First-principles data

r²SCAN+rVV10 run on a single Ta adatom on Ru(0001) under 3% of biaxial tension finished: shortest adatom–Ru bond length at the global-minimum site = 2.39 Å, zad − z_top(clean) at the lowest-energy site = 1.71 Å, Bader charge at the most stable site = 0.87 e, absolute Hirshfeld spin moment of the adatom at its most stable site = 0.01 μB, energy in the hcp hollow less that in the fcc hollow = -0.471 eV